compound & symmetry & system & functional & atomic volume [Å³/atom] \\
\hline
cubic Sr$_2$MgWO$_6$ & - & - & DFT (r2SCAN) & 12.4 \\
Ge$_7$Si$_5$ & Cm & - & GFN1-xTB (tight binding) & 23.3 \\
CuPF$_4$ & Cmmm & under an applied pressure of 8 GPa & DFT (PBE) & 12.1 \\
BaMg2P2 & P-3m1 & +0.75% biaxial strain in the (0001) plane & WC & 24.9 \\